DFT results

crystal; functional; remark; thermochemical threshold energy at 0 K [eV]
dissociative attachment process e + TiOI2 → I + TiOI⁻ in the gas phase; PBE0-D3(BJ)//ωB97X-D3(BJ); not checked against measurements; 1.35
the gas-phase dissociative electron attachment e⁻ + AlH2(OtBu) → AlH2⁻ + OtBu; r²SCAN-D4//ωB97X-D3(BJ); not checked against measurements; 3.80